DFT results

compound & symmetry & functional & remark & electronic density of states near the Fermi level (within about 0.4 eV) [states/eV per atom] \\
\hline
orthorhombic AlB5N3Sb3 & Amm2 & rev-vdW-DF2 & doubtful & 0.260 \\